First-principles data

triclinic CaGe2O5 was studied in Boltzmann equation in r²SCAN, where its coherence fraction κC/(κP + κC) at room temperature from r2SCAN BTE calculations equals 6.93 %, its max/min LTC anisotropy at room temperature (DFT-r2SCAN + BTE) equals 1.41, its lattice thermal conductivity along the least conductive direction at room temperature (BTE, r2SCAN) equals 6.39 W/m·K, its ⟨Γ/ω⟩ (phonon BTE, r2SCAN, 300 K) equals 1.69 %, its Tr(κL)/3 at room temperature from DFT (r2SCAN) and the Boltzmann transport equation equals 7.56 W/m·K and its mean phonon thermal conductivity κph at room temperature and 20 nm grain size calculated with the r2SCAN functional equals 3.63 W/m·K.